| crystal | case | method | remark | mean initial-state O 1s core-level shift (CLS) in binding energy vs. the same atoms without the defect [eV] |
|---|---|---|---|---|
| a-InGaZnO4 (cooling rate 270 K/ps) | 10 non-hydroxyl O atoms (those within 4 Å of the defect) at interstitial H (charge +1; as a hydroxyl; nearest metals Ga at 2.4 Å, Zn at 2.4 Å, Zn at 2.6 Å, Zn at 2.9 Å and Zn at 3.2 Å) | r2SCAN meta-GGA | not checked against measurements; a learned potential made the glass; without the cell's charged background, about 0.2 eV higher per unit of positive charge | 0.12 |